In3N2As (I-4m2) | r2SCAN | volume 19.2 Å³ per atom
Na2ScPSe2S2 (P2/m) | HSE06 | volume 20.8 Å³ per atom
Sc4Pt2PdNi (R-3m), at 4 GPa | PBEsol | volume 16.4 Å³ per atom
MgTiPd2 (Cmmm) | PET-MAD-S 1.6 (machine-learned potential) | volume 16.0 Å³ per atom